Simulation summary

Sc3RhGaAl2Si2 in Amm2
functional: r2SCAN meta-GGA
elastic stiffness constant C11: 217 GPa
elastic stiffness constant C12: 73.0 GPa
elastic stiffness constant C13: 78.4 GPa
elastic stiffness constant C22: 215 GPa
elastic stiffness constant C23: 58.3 GPa
elastic stiffness constant C33: 211 GPa

TbH2Br in R-3m
functional: r2SCAN+rVV10
elastic stiffness constant C11: 140 GPa
elastic stiffness constant C12: 34.4 GPa
elastic stiffness constant C13: 8.7 GPa
elastic stiffness constant C33: 44.9 GPa
elastic stiffness constant C44: 10.1 GPa
elastic stiffness constant C14: -3.1 GPa

Ca2YPt7P3 in I-4m2
functional: r2SCAN meta-GGA
elastic stiffness constant C11: 220 GPa
elastic stiffness constant C12: 120 GPa
elastic stiffness constant C13: 120 GPa
elastic stiffness constant C33: 238 GPa
elastic stiffness constant C44: 56.5 GPa
elastic stiffness constant C66: 48.3 GPa

Sc2Ni4ZnGe3 in P-4m2
functional: r2SCAN meta-GGA
elastic stiffness constant C11: 194 GPa
elastic stiffness constant C12: 87.5 GPa
elastic stiffness constant C13: 128 GPa
elastic stiffness constant C33: 190 GPa
elastic stiffness constant C44: 50.6 GPa
elastic stiffness constant C66: 44.2 GPa

CaGe2NbO7 in C2
functional: r2SCAN meta-GGA
elastic stiffness constant C46: 28.3 GPa

La6OsI10 in P-1
functional: r2SCAN+rVV10
elastic stiffness constant C24: 1.3 GPa
elastic stiffness constant C25: -0.3 GPa
elastic stiffness constant C26: -5.4 GPa
elastic stiffness constant C34: -6.3 GPa
elastic stiffness constant C35: -4.3 GPa
elastic stiffness constant C36: 2.2 GPa

FeSc2VO6 in P1
functional: r2SCAN+U
elastic stiffness constant C44: 62.7 GPa
elastic stiffness constant C55: 75.9 GPa
elastic stiffness constant C66: 75.9 GPa
elastic stiffness constant C14: 3.7 GPa
elastic stiffness constant C15: 13.0 GPa
elastic stiffness constant C16: -2.7 GPa

Ba2Pd2Sn in C2/c
functional: r2SCAN meta-GGA
elastic stiffness constant C46: 0.4 GPa